Relaxed structures from a DFT study of interstitial Li at the C core of the basal 90° Shockley partial in SiC (P63mc)

They can include metastable forms and reference structures, such as a clean host or a free molecule. Learned potentials proposed many of the starting structures, and made any amorphous part.

The defect in the dipole's cell (C448LiSi448, charge -1), relaxed in r2SCAN:
897
Lattice="19.5304 -20.1947 -1.4829 17.7455 20.1947 1.5496 0 0 12.3107" pbc="T T T"
C 6.966 -2.984 -0.065
Si 5.276 -2.27 -0.055
C 19.096 -17.974 -0.017
Si 20.902 -17.353 -0.011
C 20.986 -15.457 0.005
C 15.689 -15.423 -0.008
Si 17.465 -14.803 0
Si 22.784 -14.843 0.011
C 17.501 -12.909 0.018
C 22.82 -12.933 0.031
Si 15.738 -12.274 0.016
Si 21.046 -12.296 0.028
C 10.43 -10.406 0.019
C 15.737 -10.394 0.031
C 21.055 -10.398 0.043
Si 13.964 -9.771 0.028
Si 19.276 -9.765 0.041
C 8.646 -7.937 0.002
C 13.942 -7.893 0.041
Si 10.412 -7.325 0.022
C 10.396 -5.469 0.033
C 31.803 -5.32 0.032
Si 6.915 -4.84 -0.029
Si 28.176 -4.579 0.038
C 33.718 -2.815 0.003
C 28.165 -2.604 0.003
Si 31.955 -2.151 -0.016
Si 26.393 -12.323 0.052
C 26.401 -10.403 0.055
Si 24.621 -9.756 0.053
C 19.254 -7.867 0.056
C 24.616 -7.837 0.065
C 29.97 -7.828 0.054
Si 15.698 -7.255 0.051
Si 21.025 -7.236 0.064
Si 26.399 -7.183 0.068
C 15.647 -5.372 0.071
C 20.973 -5.344 0.082
C 26.382 -5.261 0.081
Si 12.128 -4.796 0.062
Si 17.395 -4.728 0.079
Si 22.741 -4.697 0.092
C 12.064 -2.913 0.096
C 17.285 -2.835 0.1
C 22.628 -2.803 0.121
Si 10.286 -2.366 0.11
Si 15.486 -2.216 0.102
Si 20.802 -2.189 0.111
Si 26.227 -2.078 0.131
C 15.27 -0.331 0.127
C 20.59 -0.305 0.13
Si 18.786 0.322 0.115
Si 13.433 0.278 0.161
Si 24.055 0.369 0.191
C 25.847 -0.221 0.299
C 9.858 -0.539 0.375
C 8.234 -0.54 1.114
C 29.61 -0.195 1.306
Si 7.859 -2.377 1.439
Si 31.399 0.387 1.43
Si 18.241 -17.334 1.522
C 18.329 -15.442 1.538
Si 14.835 -14.774 1.533
Si 20.114 -14.817 1.547
Si 7.764 -7.338 1.538
C 7.772 -5.487 1.521
C 4.396 -2.894 1.491
C 30.986 -2.761 1.535
Si 2.675 -2.226 1.486
Si 34.648 -2.189 1.539
Si 29.201 -2.052 1.503
C 2.848 -0.328 1.476
C 34.846 -0.294 1.507
Si 4.662 0.28 1.459
Si 36.646 0.328 1.53
C 4.92 2.176 1.477
C 31.582 2.276 1.503
Si 6.766 2.769 1.476
Si 33.358 2.882 1.52
Si 28.168 3.025 1.527
C 6.82 4.679 1.513
C 28.182 4.873 1.542
Si 29.951 5.456 1.541
Si 10.431 10.435 1.545
C 15.794 12.305 1.534
C 21.095 12.278 1.54
Si 17.578 12.926 1.533
Si 22.868 12.886 1.543
Si 12.238 12.972 1.531
C 17.627 14.816 1.517
C 22.894 14.751 1.528
Si 19.417 15.441 1.517
Si 14.089 15.482 1.51
C 19.515 17.332 1.502
Si 17.779 17.987 1.493
C 23.659 -15.478 1.555
C 14.858 -12.891 1.552
C 20.154 -12.917 1.564
C 25.492 -12.95 1.586
Si 13.093 -12.264 1.551
Si 18.386 -12.286 1.561
Si 23.716 -12.306 1.577
C 13.088 -10.397 1.563
C 18.391 -10.396 1.576
C 23.727 -10.397 1.588
Si 11.312 -9.791 1.558
Si 16.616 -9.764 1.573
Si 21.945 -9.762 1.586
Si 27.293 -9.754 1.598
C 11.298 -7.927 1.562
C 16.591 -7.875 1.588
C 21.93 -7.857 1.6
C 27.295 -7.824 1.603
Si 13.051 -7.286 1.579
Si 18.355 -7.245 1.596
Si 23.708 -7.216 1.607
Si 29.077 -7.175 1.592
C 13.015 -5.413 1.597
C 18.3 -5.357 1.614
C 23.668 -5.316 1.625
C 29.087 -5.239 1.579
Si 9.531 -4.893 1.584
Si 14.75 -4.747 1.61
Si 20.058 -4.717 1.624
Si 30.916 -4.662 1.567
Si 25.446 -4.65 1.63
C 9.542 -3.063 1.634
C 14.65 -2.855 1.635
C 19.943 -2.824 1.645
Si 12.858 -2.253 1.646
Si 18.135 -2.202 1.639
C 10.518 2.09 1.632
C 15.957 2.202 1.63
C 21.261 2.229 1.637
C 26.433 2.392 1.637
Si 12.313 2.766 1.626
Si 17.716 2.837 1.626
Si 22.996 2.878 1.64
C 12.248 4.671 1.593
C 17.628 4.726 1.603
C 22.931 4.762 1.607
Si 8.632 5.281 1.56
Si 14.031 5.33 1.593
Si 19.39 5.365 1.602
Si 24.671 5.436 1.594
C 8.642 7.216 1.554
C 13.999 7.238 1.574
C 19.347 7.257 1.581
C 24.649 7.305 1.576
C 29.956 7.326 1.559
Si 12.21 7.862 1.566
Si 17.566 7.878 1.576
Si 22.875 7.899 1.578
Si 28.183 7.931 1.561
C 12.209 9.776 1.551
C 17.552 9.768 1.558
C 22.86 9.769 1.563
Si 15.778 10.405 1.552
Si 21.09 10.396 1.558
Si 26.399 10.395 1.563
C 25.354 -2.749 1.667
Si 23.493 -2.159 1.664
C 12.572 -0.373 1.72
C 17.938 -0.316 1.651
C 23.23 -0.281 1.715
Si 16.123 0.309 1.655
Si 21.433 0.337 1.672
Si 10.679 0.188 1.832
Si 26.625 0.546 1.882
Si 7.463 0.204 2.771
Si 28.827 0.551 2.81
C 5.582 -0.366 2.938
Si 6.926 -4.845 3.048
C 6.997 -2.975 3.003
Si 5.31 -2.26 3.004
C 32.215 -0.263 2.985
Si 2.029 0.313 3.009
Si 34.01 0.349 3.035
C 7.683 2.105 2.991
C 2.229 2.208 3.014
C 29.008 2.398 3.044
Si 4.049 2.817 3.016
Si 30.767 2.947 3.049
C 16.867 17.355 3.035
C 19.093 -17.971 3.061
Si 20.898 -17.349 3.07
C 20.984 -15.454 3.085
C 15.689 -15.423 3.07
Si 17.465 -14.803 3.079
Si 22.782 -14.84 3.098
C 17.501 -12.908 3.097
C 22.819 -12.931 3.114
Si 15.738 -12.274 3.094
Si 21.046 -12.295 3.108
Si 26.393 -12.324 3.131
C 10.431 -10.406 3.097
C 15.737 -10.395 3.108
C 21.055 -10.398 3.121
C 26.401 -10.403 3.134
Si 13.964 -9.773 3.105
Si 19.275 -9.764 3.119
Si 24.621 -9.757 3.131
C 8.647 -7.944 3.082
C 13.941 -7.895 3.117
C 19.254 -7.867 3.133
C 24.616 -7.838 3.143
C 29.97 -7.828 3.131
Si 10.417 -7.342 3.105
Si 15.697 -7.256 3.127
Si 21.025 -7.236 3.141
Si 26.398 -7.183 3.145
C 10.408 -5.495 3.121
C 15.648 -5.374 3.145
C 31.802 -5.32 3.109
Si 12.136 -4.81 3.143
Si 28.176 -4.579 3.116
C 33.714 -2.815 3.081
C 28.164 -2.604 3.081
Si 31.952 -2.151 3.062
C 34.198 2.24 3.058
Si 9.551 2.686 3.129
C 9.536 4.624 3.114
C 14.95 4.71 3.137
C 20.288 4.738 3.145
C 25.552 4.835 3.135
C 30.814 4.82 3.075
Si 5.933 5.327 3.053
Si 11.329 5.293 3.123
Si 16.722 5.353 3.136
Si 22.04 5.384 3.142
Si 27.305 5.472 3.091
C 11.317 7.219 3.106
C 16.679 7.251 3.117
C 22.003 7.268 3.12
C 27.3 7.333 3.099
Si 9.536 7.861 3.094
Si 14.892 7.872 3.11
Si 20.227 7.884 3.117
Si 25.525 7.92 3.111
C 9.539 9.785 3.084
C 14.884 9.77 3.093
C 20.21 9.765 3.1
C 25.515 9.779 3.104
Si 13.106 10.415 3.087
Si 18.44 10.401 3.094
Si 23.74 10.39 3.1
C 13.122 12.326 3.072
C 18.452 12.294 3.075
C 23.739 12.258 3.085
Si 14.915 12.941 3.07
Si 20.229 12.913 3.076
C 14.962 14.836 3.053
C 20.272 14.796 3.06
Si 22.053 15.413 3.059
Si 16.764 15.459 3.053
C 20.973 -5.344 3.159
C 26.382 -5.261 3.158
Si 17.396 -4.728 3.155
Si 22.741 -4.697 3.169
C 12.082 -2.927 3.18
C 17.287 -2.836 3.174
C 22.629 -2.803 3.197
Si 10.312 -2.398 3.202
Si 15.489 -2.217 3.174
Si 20.804 -2.19 3.186
Si 26.227 -2.078 3.209
C 15.274 -0.332 3.196
C 20.594 -0.306 3.203
Si 13.44 0.278 3.228
Si 18.792 0.322 3.185
C 13.265 2.172 3.17
C 18.624 2.215 3.167
C 23.874 2.26 3.186
Si 15.036 2.818 3.162
Si 20.371 2.852 3.17
Si 25.575 2.974 3.173
Si 24.054 0.369 3.269
C 25.846 -0.221 3.378
C 9.899 -0.566 3.488
C 8.305 -0.552 4.191
C 29.609 -0.195 4.385
Si 7.886 -2.382 4.521
C 2.906 -0.327 4.525
Si 4.751 0.276 4.507
Si 31.397 0.387 4.51
C 4.942 2.172 4.546
Si 6.786 2.757 4.54
Si 18.241 -17.336 4.6
C 18.328 -15.443 4.617
Si 14.835 -14.774 4.611
Si 20.113 -14.819 4.626
C 14.859 -12.891 4.63
C 20.153 -12.918 4.643
Si 13.094 -12.266 4.629
Si 18.386 -12.286 4.64
C 13.09 -10.4 4.642
Si 11.314 -9.796 4.639
C 11.302 -7.936 4.645
Si 7.766 -7.341 4.616
C 7.776 -5.487 4.6
Si 30.916 -4.662 4.645
C 4.42 -2.882 4.551
C 30.986 -2.761 4.613
Si 2.693 -2.223 4.555
Si 34.647 -2.188 4.613
Si 29.2 -2.052 4.582
C 34.845 -0.294 4.577
Si 36.644 0.33 4.596
C 31.582 2.276 4.581
Si 33.357 2.883 4.598
Si 28.168 3.025 4.604
C 6.829 4.67 4.587
C 28.182 4.873 4.619
Si 8.636 5.282 4.637
Si 29.951 5.456 4.619
C 8.643 7.217 4.632
C 29.957 7.326 4.637
Si 12.212 7.864 4.642
Si 28.184 7.93 4.638
C 12.209 9.777 4.627
C 17.553 9.769 4.635
C 22.859 9.766 4.641
Si 10.431 10.436 4.622
Si 15.778 10.406 4.628
Si 21.091 10.396 4.636
Si 26.399 10.39 4.642
C 15.795 12.307 4.612
C 21.097 12.279 4.618
Si 17.58 12.928 4.611
Si 22.87 12.887 4.619
Si 12.238 12.972 4.608
C 17.63 14.817 4.594
C 22.901 14.759 4.601
Si 19.421 15.445 4.594
Si 14.087 15.482 4.588
C 19.523 17.338 4.576
Si 17.784 17.989 4.57
C 17.964 19.886 4.553
C 25.496 -12.96 4.666
Si 23.718 -12.309 4.656
C 18.391 -10.397 4.654
C 23.729 -10.399 4.667
Si 16.615 -9.765 4.651
Si 21.946 -9.763 4.664
Si 27.293 -9.753 4.675
C 16.591 -7.875 4.665
C 21.93 -7.857 4.678
C 27.295 -7.823 4.681
Si 13.055 -7.292 4.658
Si 18.355 -7.246 4.673
Si 23.708 -7.216 4.685
Si 29.077 -7.174 4.669
C 13.023 -5.422 4.676
C 18.301 -5.358 4.691
C 23.667 -5.316 4.703
C 29.087 -5.239 4.657
Si 9.54 -4.908 4.666
Si 14.757 -4.751 4.688
Si 20.06 -4.718 4.7
Si 25.446 -4.65 4.708
C 9.56 -3.081 4.718
C 14.667 -2.859 4.712
C 19.947 -2.825 4.721
C 25.354 -2.749 4.744
Si 12.882 -2.259 4.724
Si 18.141 -2.204 4.713
Si 23.493 -2.16 4.742
C 17.952 -0.318 4.72
Si 16.147 0.31 4.718
Si 21.43 0.337 4.749
C 10.536 2.086 4.698
C 15.965 2.203 4.7
C 21.26 2.228 4.715
C 26.433 2.392 4.714
Si 12.328 2.77 4.697
Si 17.721 2.839 4.7
Si 22.996 2.878 4.718
C 12.254 4.675 4.668
C 17.631 4.727 4.679
C 22.93 4.762 4.685
Si 14.036 5.333 4.67
Si 19.392 5.366 4.679
Si 24.671 5.435 4.672
C 14.001 7.241 4.652
C 19.348 7.257 4.659
C 24.649 7.305 4.654
Si 17.567 7.88 4.653
Si 22.875 7.897 4.656
C 12.615 -0.374 4.793
C 23.228 -0.281 4.793
Si 10.737 0.18 4.915
Si 26.624 0.546 4.96
Si 7.514 0.207 5.882
Si 28.826 0.552 5.889
C 5.619 -0.375 6.022
Si 2.021 0.313 6.048
C 19.098 -17.976 6.136
Si 20.905 -17.36 6.143
C 15.689 -15.424 6.148
Si 6.934 -4.839 6.129
C 7.013 -2.963 6.079
Si 5.321 -2.265 6.085
Si 31.953 -2.151 6.139
C 32.218 -0.263 6.062
Si 34.015 0.348 6.111
C 7.718 2.102 6.056
C 2.239 2.206 6.083
C 34.198 2.239 6.136
C 29.008 2.398 6.122
Si 4.074 2.798 6.099
Si 30.766 2.947 6.127
C 4.137 4.704 6.118
Si 5.943 5.31 6.133
C 13.122 12.327 6.149
Si 14.915 12.942 6.147
C 14.962 14.837 6.13
C 20.279 14.8 6.134
Si 22.062 15.419 6.133
Si 16.764 15.46 6.128
C 16.866 17.355 6.107
C 20.987 -15.461 6.162
Si 17.464 -14.804 6.157
Si 22.784 -14.846 6.173
C 17.501 -12.909 6.175
C 22.819 -12.935 6.19
Si 15.739 -12.274 6.172
Si 21.046 -12.296 6.185
Si 26.396 -12.323 6.207
C 10.432 -10.407 6.177
C 15.738 -10.395 6.186
C 21.056 -10.398 6.199
C 26.402 -10.403 6.211
Si 13.964 -9.773 6.185
Si 19.276 -9.765 6.196
Si 24.622 -9.756 6.209
C 8.648 -7.944 6.16
C 13.943 -7.896 6.198
C 19.253 -7.868 6.211
C 24.616 -7.837 6.221
C 29.97 -7.827 6.209
Si 10.42 -7.345 6.186
Si 15.699 -7.258 6.206
Si 21.025 -7.236 6.219
Si 26.399 -7.183 6.223
C 10.415 -5.498 6.204
C 15.652 -5.376 6.224
C 20.973 -5.344 6.237
C 26.382 -5.261 6.236
C 31.803 -5.319 6.187
Si 12.147 -4.817 6.221
Si 17.4 -4.73 6.233
Si 22.741 -4.697 6.247
Si 28.175 -4.579 6.194
C 33.716 -2.815 6.158
C 28.164 -2.604 6.159
Si 15.508 -2.22 6.249
C 13.292 2.179 6.235
C 18.62 2.214 6.246
Si 9.587 2.695 6.197
Si 15.053 2.825 6.234
Si 20.369 2.851 6.248
C 9.548 4.63 6.188
C 14.959 4.716 6.212
C 20.287 4.737 6.223
C 25.551 4.835 6.213
C 30.813 4.82 6.153
Si 11.34 5.301 6.199
Si 16.728 5.357 6.213
Si 22.04 5.383 6.22
Si 27.305 5.472 6.169
C 11.321 7.224 6.184
C 16.683 7.253 6.194
C 22.003 7.268 6.198
C 27.3 7.333 6.177
Si 9.538 7.864 6.17
Si 14.896 7.875 6.187
Si 20.227 7.884 6.195
Si 25.525 7.919 6.189
C 9.54 9.787 6.162
C 14.885 9.773 6.17
C 20.21 9.765 6.177
C 25.515 9.777 6.183
Si 13.108 10.417 6.163
Si 18.44 10.402 6.171
Si 23.741 10.389 6.177
C 18.454 12.295 6.153
C 23.74 12.257 6.16
Si 20.232 12.915 6.153
C 12.11 -2.94 6.255
C 17.298 -2.839 6.251
C 22.628 -2.803 6.275
Si 10.348 -2.411 6.276
Si 20.802 -2.19 6.265
Si 26.226 -2.077 6.287
C 15.326 -0.333 6.257
C 20.591 -0.306 6.283
Si 13.527 0.285 6.271
Si 18.788 0.321 6.266
Si 24.053 0.369 6.347
C 23.873 2.26 6.264
Si 25.574 2.974 6.251
C 10.001 -0.579 6.535
C 25.844 -0.222 6.455
C 8.474 -0.543 7.235
C 29.611 -0.195 7.463
C 4.396 -2.917 7.601
Si 7.892 -2.36 7.607
Si 2.685 -2.224 7.616
C 2.837 -0.33 7.554
Si 4.691 0.227 7.588
Si 31.4 0.387 7.587
C 4.975 2.142 7.635
Si 6.851 2.721 7.619
C 19.521 17.336 7.638
Si 17.785 17.99 7.637
C 17.956 19.886 7.605
Si 18.243 -17.339 7.676
C 18.329 -15.445 7.694
Si 14.834 -14.774 7.689
Si 20.114 -14.822 7.702
C 25.496 -12.958 7.738
C 14.858 -12.891 7.708
C 20.154 -12.92 7.72
Si 13.094 -12.265 7.707
Si 18.386 -12.287 7.717
Si 23.718 -12.308 7.731
C 13.089 -10.399 7.72
C 18.391 -10.397 7.731
C 23.729 -10.399 7.743
Si 11.314 -9.794 7.719
Si 16.616 -9.765 7.729
Si 21.946 -9.763 7.741
C 11.302 -7.931 7.728
C 16.591 -7.875 7.744
Si 7.766 -7.336 7.694
Si 13.055 -7.289 7.74
Si 29.077 -7.174 7.747
C 7.778 -5.484 7.678
C 29.087 -5.239 7.735
Si 9.541 -4.897 7.744
Si 30.917 -4.662 7.723
C 30.987 -2.761 7.691
Si 34.652 -2.189 7.69
Si 29.201 -2.052 7.659
C 34.854 -0.295 7.654
Si 36.658 0.326 7.669
C 10.597 2.113 7.75
C 31.582 2.276 7.659
Si 33.357 2.882 7.676
Si 28.168 3.025 7.682
C 6.846 4.649 7.671
C 12.273 4.692 7.744
C 28.182 4.873 7.697
Si 8.649 5.287 7.713
Si 14.048 5.342 7.746
Si 29.951 5.456 7.697
C 8.646 7.219 7.709
C 14.007 7.247 7.728
C 19.348 7.257 7.737
C 24.649 7.305 7.732
C 29.957 7.325 7.715
Si 12.218 7.87 7.719
Si 17.567 7.88 7.731
Si 22.875 7.897 7.734
Si 28.184 7.93 7.717
C 12.211 9.781 7.704
C 17.553 9.769 7.713
C 22.86 9.767 7.719
Si 10.432 10.437 7.699
Si 15.778 10.407 7.707
Si 21.092 10.397 7.713
Si 26.399 10.39 7.72
C 15.795 12.307 7.689
C 21.099 12.28 7.695
Si 17.579 12.928 7.688
Si 22.873 12.888 7.694
Si 12.238 12.973 7.686
C 17.629 14.817 7.669
C 22.908 14.757 7.673
Si 19.42 15.445 7.667
Si 14.088 15.482 7.665
Si 27.294 -9.752 7.752
C 21.93 -7.857 7.756
C 27.295 -7.823 7.758
Si 18.355 -7.246 7.752
Si 23.708 -7.216 7.762
C 13.026 -5.419 7.759
C 18.301 -5.358 7.771
C 23.667 -5.316 7.78
Si 14.763 -4.753 7.767
Si 20.059 -4.718 7.779
Si 25.445 -4.649 7.786
C 9.564 -3.073 7.786
C 14.685 -2.864 7.789
C 19.946 -2.824 7.801
C 25.353 -2.749 7.822
Si 12.912 -2.262 7.792
Si 18.14 -2.204 7.796
Si 23.492 -2.159 7.82
C 12.756 -0.373 7.813
C 17.945 -0.318 7.807
Si 16.137 0.309 7.809
Si 21.429 0.337 7.828
C 15.959 2.203 7.784
C 21.259 2.228 7.793
C 26.433 2.392 7.792
Si 12.363 2.795 7.764
Si 17.718 2.837 7.782
Si 22.995 2.877 7.796
C 17.63 4.727 7.758
C 22.93 4.762 7.763
Si 19.392 5.366 7.757
Si 24.67 5.435 7.75
C 23.227 -0.281 7.871
Si 10.983 0.213 7.867
Si 26.624 0.546 8.037
Si 28.827 0.551 8.966
C 6.971 -2.955 9.136
C 5.174 -0.504 9.126
C 32.222 -0.264 9.139
Si 8.505 0.149 9.06
Si 2.035 0.294 9.135
C 7.874 2.111 9.145
C 19.098 -17.977 9.214
Si 20.904 -17.362 9.218
C 20.988 -15.463 9.237
C 15.689 -15.424 9.225
Si 17.465 -14.804 9.234
Si 22.785 -14.845 9.244
Si 15.739 -12.274 9.25
C 8.648 -7.937 9.239
Si 6.922 -4.82 9.196
C 33.719 -2.815 9.235
C 28.164 -2.604 9.237
Si 5.242 -2.28 9.155
Si 31.955 -2.151 9.217
Si 34.02 0.347 9.188
C 2.244 2.192 9.161
C 34.2 2.238 9.213
C 29.008 2.398 9.2
Si 4.073 2.792 9.162
Si 30.766 2.946 9.205
C 4.138 4.701 9.19
C 30.813 4.82 9.231
Si 5.943 5.313 9.198
Si 27.305 5.473 9.247
Si 9.542 7.865 9.248
C 9.541 9.788 9.239
C 14.885 9.773 9.249
Si 13.108 10.417 9.243
Si 18.439 10.401 9.249
C 13.123 12.327 9.228
C 18.451 12.293 9.23
C 23.74 12.262 9.239
Si 14.915 12.942 9.225
Si 20.229 12.913 9.23
C 14.963 14.837 9.207
C 20.272 14.793 9.208
Si 22.053 15.409 9.199
Si 16.766 15.46 9.205
C 16.872 17.356 9.182
C 17.501 -12.91 9.252
C 22.82 -12.934 9.265
Si 21.046 -12.296 9.261
Si 26.395 -12.323 9.282
C 10.43 -10.406 9.255
C 15.738 -10.395 9.264
C 21.056 -10.398 9.276
C 26.402 -10.403 9.288
Si 13.964 -9.772 9.263
Si 19.276 -9.765 9.274
Si 24.622 -9.756 9.286
C 13.943 -7.894 9.277
C 19.254 -7.868 9.289
C 24.616 -7.837 9.298
C 29.97 -7.827 9.287
Si 10.417 -7.33 9.267
Si 15.699 -7.257 9.286
Si 21.025 -7.236 9.297
Si 26.399 -7.183 9.301
C 10.409 -5.479 9.285
C 15.651 -5.375 9.306
C 20.973 -5.344 9.315
C 26.382 -5.261 9.314
C 31.804 -5.319 9.265
Si 12.139 -4.797 9.296
Si 17.399 -4.729 9.313
Si 22.741 -4.697 9.325
Si 28.176 -4.579 9.271
C 12.097 -2.915 9.323
C 17.293 -2.837 9.334
Si 10.338 -2.334 9.315
Si 15.499 -2.219 9.337
Si 20.802 -2.19 9.344
Si 18.786 0.321 9.348
C 13.272 2.175 9.329
C 18.619 2.214 9.326
C 23.873 2.26 9.342
Si 9.651 2.755 9.27
Si 15.042 2.819 9.321
Si 20.368 2.851 9.327
Si 25.574 2.974 9.329
C 9.579 4.665 9.263
C 14.955 4.713 9.293
C 20.287 4.737 9.301
C 25.551 4.835 9.29
Si 11.358 5.319 9.277
Si 16.725 5.354 9.293
Si 22.04 5.384 9.298
C 11.329 7.235 9.26
C 16.682 7.252 9.272
C 22.003 7.268 9.276
C 27.299 7.333 9.255
Si 14.895 7.875 9.267
Si 20.227 7.884 9.273
Si 25.525 7.92 9.267
C 20.21 9.766 9.255
C 25.515 9.78 9.261
Si 23.741 10.392 9.256
C 22.627 -2.803 9.354
Si 26.226 -2.077 9.365
C 10.231 -0.447 9.375
C 15.297 -0.333 9.362
C 20.59 -0.306 9.363
Si 13.476 0.279 9.392
Si 24.053 0.369 9.424
C 25.845 -0.221 9.533
Li 6.399 0.838 9.486
C 7.715 -0.497 10.506
C 29.612 -0.195 10.54
C 4.387 -2.917 10.728
Si 7.778 -2.297 10.688
Si 2.668 -2.239 10.716
Si 29.202 -2.052 10.736
C 2.78 -0.345 10.724
C 34.854 -0.295 10.733
Si 4.58 0.179 10.693
Si 31.401 0.386 10.664
C 4.973 2.125 10.681
C 31.583 2.276 10.736
Si 6.856 2.781 10.729
C 6.844 4.677 10.734
C 17.629 14.817 10.747
Si 19.422 15.442 10.744
Si 14.089 15.482 10.743
C 19.526 17.335 10.718
Si 17.788 17.987 10.717
C 17.965 19.882 10.692
Si 18.243 -17.338 10.754
C 18.329 -15.445 10.771
Si 14.835 -14.774 10.766
Si 20.115 -14.821 10.777
C 25.494 -12.953 10.815
C 14.858 -12.891 10.785
C 20.154 -12.92 10.796
Si 13.093 -12.264 10.784
Si 18.386 -12.287 10.794
Si 23.717 -12.306 10.808
C 13.088 -10.398 10.798
C 18.391 -10.397 10.809
C 23.728 -10.398 10.821
Si 11.313 -9.791 10.795
Si 16.616 -9.764 10.807
Si 21.945 -9.762 10.819
Si 27.293 -9.753 10.83
C 11.301 -7.929 10.802
C 16.591 -7.875 10.822
C 21.93 -7.857 10.833
C 27.295 -7.824 10.836
Si 7.766 -7.323 10.769
Si 13.053 -7.284 10.815
Si 18.355 -7.245 10.83
Si 23.708 -7.216 10.84
Si 29.077 -7.174 10.825
C 7.772 -5.465 10.751
C 13.018 -5.41 10.835
C 18.301 -5.358 10.849
C 29.087 -5.239 10.812
Si 9.522 -4.838 10.805
Si 14.753 -4.746 10.846
Si 30.917 -4.662 10.801
C 9.514 -2.975 10.834
C 30.988 -2.761 10.768
Si 34.652 -2.189 10.769
Si 36.658 0.324 10.752
Si 33.358 2.881 10.753
Si 28.168 3.025 10.76
C 12.259 4.679 10.826
C 17.629 4.726 10.837
C 22.93 4.762 10.841
C 28.182 4.873 10.775
Si 8.654 5.292 10.791
Si 14.038 5.334 10.828
Si 19.391 5.365 10.836
Si 24.67 5.436 10.828
Si 29.951 5.457 10.774
C 8.647 7.221 10.786
C 14.003 7.242 10.807
C 19.347 7.257 10.814
C 24.649 7.305 10.81
C 29.956 7.326 10.793
Si 12.215 7.868 10.801
Si 17.566 7.879 10.809
Si 22.875 7.899 10.812
Si 28.183 7.931 10.795
C 12.211 9.78 10.785
C 17.552 9.768 10.791
C 22.86 9.769 10.797
Si 10.432 10.437 10.778
Si 15.778 10.406 10.785
Si 21.091 10.398 10.791
Si 26.399 10.395 10.799
C 15.794 12.306 10.767
C 21.097 12.28 10.773
Si 17.579 12.927 10.766
Si 22.87 12.895 10.773
Si 12.238 12.973 10.764
C 22.896 14.764 10.753
C 23.667 -5.316 10.858
Si 20.059 -4.717 10.858
Si 25.446 -4.649 10.863
C 14.658 -2.855 10.871
C 19.944 -2.824 10.88
C 25.354 -2.749 10.9
Si 12.869 -2.248 10.881
Si 18.137 -2.203 10.876
Si 23.492 -2.159 10.898
C 17.94 -0.317 10.889
C 23.227 -0.281 10.949
Si 16.129 0.309 10.896
Si 21.429 0.337 10.906
C 10.536 2.114 10.864
C 15.956 2.203 10.866
C 21.26 2.228 10.871
C 26.433 2.392 10.87
Si 12.329 2.772 10.864
Si 17.716 2.837 10.861
Si 22.995 2.878 10.874
C 12.599 -0.37 10.954
Si 10.692 0.206 11.019
Si 26.625 0.546 11.114
Si 28.828 0.551 12.042
Si 7.268 0.208 12.058
C 5.436 -0.379 12.25
C 32.221 -0.264 12.217
C 2.237 2.2 12.24
Si 4.073 2.794 12.232
Si 1.994 0.307 12.254
Si 34.019 0.347 12.267
C 7.668 2.11 12.261
C 34.2 2.238 12.291
C 29.008 2.398 12.277
Si 30.767 2.947 12.282
C 9.536 4.622 12.347
C 4.137 4.703 12.26
C 30.813 4.82 12.309
Si 5.939 5.323 12.28
Si 27.305 5.473 12.324
C 11.318 7.219 12.338
C 27.299 7.333 12.332
Si 9.538 7.863 12.328
Si 14.893 7.872 12.345
Si 25.525 7.921 12.344
C 9.54 9.786 12.318
C 14.884 9.771 12.327
C 20.209 9.765 12.332
C 25.514 9.781 12.338
Si 13.107 10.416 12.321
Si 18.439 10.4 12.327
Si 23.741 10.395 12.332
C 13.122 12.327 12.306
C 18.45 12.292 12.308
C 23.741 12.266 12.316
Si 14.915 12.942 12.303
Si 20.227 12.912 12.308
C 14.963 14.837 12.285
C 20.268 14.792 12.291
Si 22.049 15.407 12.295
Si 16.766 15.46 12.283
C 16.872 17.356 12.263
C 13.264 2.173 12.412
C 18.62 2.215 12.403
C 23.874 2.26 12.419
Si 9.543 2.675 12.369
Si 15.034 2.817 12.4
Si 20.369 2.851 12.404
Si 25.575 2.974 12.406
C 14.95 4.71 12.372
C 20.287 4.737 12.379
C 25.552 4.835 12.368
Si 11.331 5.292 12.357
Si 16.722 5.353 12.371
Si 22.04 5.384 12.375
C 16.68 7.251 12.351
C 22.003 7.268 12.354
Si 20.226 7.884 12.35
C 17.942 19.883 13.792
